Calculations on Co2Rh(2 1 0) (#227) with r2SCAN meta-GGA yield a surface energy of 2.52 J/m2.
Calculations on B2CS2Si (#156) with r²SCAN+rVV10 yield a density of 2.76 g/cm³, an energy above competing phases of 36 meV/atom and a cohesive energy of 5.63 eV/atom.
Calculations on Y2MgSnO6 (P21/c) (no spin) with r²SCAN+U+rVV10 yield a density of 5.83 g/cm³.
Calculations on O5Sn3 (#14) (compare: mixture) with BEEF-vdW against the same mixture relaxed again (remark: relaxed again to a volume 9% larger than its try's) yield an energy in BEEF-vdW above the mixture of its competing phases of -29 meV per atom.